First-principles data

r2SCAN+U run on Fe2YBa3O9 (space group P-3m1, No. 164) finished: electrons per atom (filled shells, Ba 5p) = 5.9, band centre from the Fermi level (filled shells, Ba 5p) = -10.38 eV, electrons per atom (filled shells, Y 4d) = 1.4, band centre from the Fermi level (filled shells, Y 4d) = -2.87 eV, electrons per atom (filled shells, Fe 3d) = 5.6, band centre from the Fermi level (filled shells, Fe 3d) = -5.68 eV
r²SCAN run on Pd3GeSe (space group Pmc21, No. 26) finished: electrons per atom (filled shells, Se 4p) = 4.4, band centre from the Fermi level (filled shells, Se 4p) = -4.16 eV
r2SCAN+rVV10 run on Al4SrTe7 (space group Pmn21, No. 31) finished: field gradient Vzz (Sr) = -3.45 ×10²¹ V/m², field gradient's asymmetry (Sr) = 0.50, quadrupole coupling size (Sr) = 25.4 MHz, highest NQR line (Sr) = 4.15 MHz
r2SCAN+rVV10 run on PdBa4TeI2 (space group P2/m, No. 10) finished: magnetisation = 0.055 T, spin polarisation at Fermi level = 43 %
r²SCAN run on BaLi2Si (space group Pmmn, No. 59) finished: elastic constant (C11) = 68.5 GPa, elastic constant (C12) = 14.2 GPa, elastic constant (C13) = 5.1 GPa, elastic constant (C22) = 50.1 GPa, elastic constant (C23) = 30.0 GPa, elastic constant (C33) = 41.3 GPa
r²SCAN run on Co5MnCr2 (space group I4/mmm, No. 139) finished: volume = 12 Å³ per atom
r²SCAN run on SrIn3Sn (space group Cmcm) finished: mean Bader basin volume (Sr) = 23.7 Å³, mean Bader basin volume (In) = 30.8 Å³, mean Bader basin volume (Sn) = 35.1 Å³
r2SCAN+rVV10 run on C13H17BrClNO2 (space group P21, No. 4) finished: nearest neighbours (C–H) = 1.09 Å, nearest neighbours (C–N) = 1.15 Å, nearest neighbours (C–O) = 1.42 Å, nearest neighbours (C–Cl) = 1.81 Å, nearest neighbours (C–Br) = 1.98 Å